Simulation summary

[LAK] Sn2Pb3Ge5 in I-4m2, No. 119: calculated bandgap = 0.00 eV